An atomically thin sheet of Mo3TaSeTe7 was studied in PBE+D3(BJ), where its average distance from each atom to its closest neighbor equals 2.722 Å, its thickness d from the bottommost to the topmost atom equals 10.75 Å, its length of lattice vector a equals 3.398 Å, its unit cell dimension b equals 6.320 Å and its mean distance between the tantalum site and the 8 closest atoms equals 2.817 Å.

rhombohedral Sc3Y2N5 [R-3m, No. 166] ((0001) in-plane biaxial strain of -4.5%, no out-of-plane cell relaxation) was studied in DFT-PBE, where its average distance from each atom to its closest neighbor equals 2.260 Å, its shortest N–X distance (X in the first shell) equals 2.229 Å and its longest N–X distance (X = first-shell neighbor) equals 2.332 Å.

trigonal Sn3SeTe2 [P-3m1, No. 164] (same cell size and shape as Pb3SeTe2) was studied in DFT-PBEsol, where its average distance from each atom to its closest neighbor equals 3.142 Å and its mean distance between the tin site and the 6 closest atoms equals 3.166 Å.

monoclinic InTaAs [C2, No. 5] was studied in DFT-PBEsol, where its average distance from each atom to its closest neighbor equals 2.663 Å, its length of lattice vector a equals 4.906 Å, its c-axis lattice parameter equals 6.883 Å, its lattice parameter β (conventional cell) equals 90.06 deg and its mean distance between the indium site and the 10 closest atoms equals 3.015 Å.

hexagonal Ru3Si2 [P-6m2, No. 187] (same cell size and shape as Ru3Ge2) was studied in DFT (r2SCAN), where its average distance from each atom to its closest neighbor equals 2.455 Å and its average distance from the Si site to its first coordination shell equals 2.590 Å.

trigonal Bi6Te5Se [P3m1, No. 156] ((0001) in-plane biaxial strain of -3%, no out-of-plane cell relaxation) was studied in PBE+D3(BJ), where its average distance from each atom to its closest neighbor equals 3.043 Å, its shortest Bi–X distance (X in the first shell) equals 3.016 Å and its longest Bi–X distance (X = first-shell neighbor) equals 3.194 Å.

InGaAl2Se6 [R3] (+1.12% shear strain between [0001] and [1-100]) was studied in DFT-PBEsol, where its average distance from each atom to its closest neighbor equals 2.542 Å, its shortest Al–X distance (X in the first shell) equals 2.522 Å and its longest Al–X distance (X = first-shell neighbor) equals 2.634 Å.

SiO2 [Fd-3m] (+2.4% uniaxial strain along [111], other dimensions held) was studied in DFT-PBEsol, where its average distance from each atom to its closest neighbor equals 1.622 Å, its shortest Si–X distance (X in the first shell) equals 1.620 Å and its longest Si–X distance (X = first-shell neighbor) equals 1.632 Å.

Within DFT-PBEsol, rhombohedral PbGeSSe [R3m, No. 160] (same cell size and shape as PbSnSSe) is found to have an average distance from each atom to its closest neighbor of 2.807 Å and a mean distance between the germanium site and the 6 closest atoms of 2.875 Å.

rhombohedral ZnNiLa2O6 [R-3, No. 148] ([0001] axis strained by +3%, remaining dimensions unchanged) was studied in DFT-PBEsol, where its average distance from each atom to its closest neighbor equals 2.012 Å, its shortest Ni–X distance (X in the first shell) equals 1.893 Å and its longest Ni–X distance (X = first-shell neighbor) equals 1.893 Å.

CaO2 [I4/mmm] (on the lattice of SrO2) was studied in DFT (r2SCAN), where its average distance from each atom to its closest neighbor equals 1.861 Å and its mean distance between the calcium site and the 10 closest atoms equals 2.607 Å.

Within DFT-PBE, CrTa [Cmmm] (on the lattice of GaTa) is found to have an average distance from each atom to its closest neighbor of 2.772 Å and a mean distance between the chromium site and the 12 closest atoms of 2.893 Å.

monoclinic LiKH2O2 [Pm, No. 6] ((100) in-plane biaxial strain of -3%, no out-of-plane cell relaxation) was studied in DFT-PBE, where its average distance from each atom to its closest neighbor equals 1.395 Å, its shortest H–X distance (X in the first shell) equals 0.969 Å and its longest H–X distance (X = first-shell neighbor) equals 0.973 Å.

Within DFT-PBE, SnGe3S4 [Cmmm] (on the lattice of SnGe3Se4) is found to have an average distance from each atom to its closest neighbor of 2.851 Å and a mean distance between the sulfur site and the 6 closest atoms of 2.884 Å.

Within DFT-PBEsol, orthorhombic Ti2PbBaO6 [Pmm2, No. 25] ((010) in-plane biaxial strain of +1.6%, no out-of-plane cell relaxation) is found to have an average distance from each atom to its closest neighbor of 2.042 Å, a shortest Pb–X distance (X in the first shell) of 2.498 Å and a longest Pb–X distance (X = first-shell neighbor) of 2.855 Å.

Within DFT (r2SCAN), orthorhombic Ru8La3B6 [Fmmm, No. 69] (shear strain of +3.6% between the [100] and [001] directions) is found to have an average distance from each atom to its closest neighbor of 2.307 Å, a shortest La–X distance (X in the first shell) of 3.045 Å and a longest La–X distance (X = first-shell neighbor) of 3.729 Å.